First-principles data

antiparallel bilayer of GaS with its upper layer shifted 7/12 of the cell's long diagonal from AbbA AccA stacking, sites lettered from the bottom, anions in capitals, AbbA BaaB is at 1/3 / r2SCAN+rVV10 (remark: not checked against measurements) / energy relative to AbbA BaaB stacking: 10.23 meV per unit cell / interlayer spacing between the facing atomic planes: 3.253 Å
antiparallel bilayer of GaSe midway between AbbA BaaB and AbbA CbbC stacking, stacking listed bottom to top, anions in uppercase / LDA (remark: not checked against measurements) / energy relative to AbbA BaaB stacking: 14.25 meV per unit cell / interlayer spacing between the facing atomic planes: 3.246 Å
antiparallel bilayer of GaSe-type AlTe on InSe in AbbA CbbC stacking, stacking order: bottom → top, anions: uppercase, in-plane lattices: strained to match / rev-vdW-DF2 (remark: not checked against measurements; sensitive to the choice of valence shells) / energy relative to AbbA BaaB stacking: -6.26 meV per unit cell / interlayer spacing between the facing atomic planes: 3.175 Å